DFT results

formula, system, method, result
[Ti(C2H4NO2)2(OH)2] in aqueous solution, "octahedral, singlet, ligand bound by 2 amine N and 2 carboxyl O; ligand, in any protonation state: glycinate", B3LYP-D4/C-PCM with 12 explicit outer waters, average Ti–O(carboxyl) bond length 2.006 Å; mean Ti–N_amine distance 2.239 Å; average titanium–hydroxide bond distance 1.812 Å; number of hydrogen bonds accepted from the solute by outer-shell water molecules 4; number of hydrogen bonds accepted from outer-sphere water molecules 4
aqueous [TiO(C3H4O4)(H2O)4]²⁺ ion, "octahedral, singlet, ligand bound by 1 carboxyl O, protonated at carboxyl O ×2; ligand, in any protonation state: malonate", B3LYP-D4/C-PCM with 12 explicit outer waters, average Ti–O(carboxyl) bond length 2.509 Å; mean distance from titanium to its oxo oxygen atoms 1.623 Å; average Ti–OH₂ bond length 2.055 Å; number of hydrogen bonds accepted from the solute by outer-shell water molecules 8; number of hydrogen bonds accepted from outer-sphere water molecules 1
[Ti(C6H4NO2)(OH)3(H2O)] in aqueous solution, "octahedral, singlet, ligand bound by 1 carboxyl O and 1 ring N; ligand, in any protonation state: picolinate", B3LYP-D4/C-PCM with 12 explicit outer waters, average Ti–O(carboxyl) bond length 2.034 Å; average distance from titanium to the nitrogen donor in the ligand's ring 2.273 Å; average titanium–hydroxide bond distance 1.845 Å; average Ti–OH₂ bond length 2.217 Å; number of hydrogen bonds accepted from the solute by outer-shell water molecules 5; number of hydrogen bonds accepted from outer-sphere water molecules 5